Calculated properties

DFT-r2SCAN run on SrNiH3 in P6_3/mmc finished: mean absorption cross section per unit volume of a small sphere in water at wavelengths from 700 to 1350 nm = 12.1 μm² per μm³, mean absorption cross section per unit volume of a small sphere in water at wavelengths from 400 to 700 nm = 13.1 μm² per μm³